## monoclinic (P21/c) HfO2 with Y on 6.25% of the cation sites and compensating vacancies on 1.56% of the O sites, clamped to the polar phase's (001) plane at +2% biaxial strain, in its own lowest orientation, one quasi-random Hf30Y2O63 cell
GGA-PBEsol results
remark: not checked against measurements
ΔE relative to the polar Pca2_1 film: -79.8 meV per formula unit